Computed values

At the ωB97M-V/SMD//B3LYP-D4 level, the second transition state in the aqueous cleavage of the Y-O bond of Y(OH)2(H2O)-OSi(OH)3 (a cluster model of a silicate of Y) by HF with H3O⁺ (3 further explicit waters, etchant at 1 mol/L, its parts already together, a path on which the metal first binds the new group; at this point: Y-O breaks) shows a Y-O Wiberg bond order (bond to the leaving group) of 0.11, an intrinsic atomic orbital charge on the central Y of 1.48 e and an intrinsic atomic orbital charge on the leaving O of -1.05 e. At the ωB97M-V/SMD//B3LYP-D4 level, the TS3 structure on the aqueous-phase pathway for Y–O scission of Y(OH)F(H2O)-OY(OH)2(H2O) (a molecular model of Y2O3) by the HF2⁻ anion (3 further explicit waters, etchant at 1 mol/L, a path on which the metal first binds the new group; at this point: Y-O forms and Y-O breaks) shows a Y-O Wiberg bond order (bond to the leaving group) of 0.10, an intrinsic atomic orbital charge on the central Y of 1.44 e, an intrinsic atomic orbital charge on the leaving O of -0.86 e and a Y-O Wiberg bond order (forming bond) of 0.26.